First-principles data

| Formula | Symmetry | Functional | K_0 [GPa] |
|---|---|---|---|
| Au2CaGeSe2Te2 | C2 | PBEsol | 26 |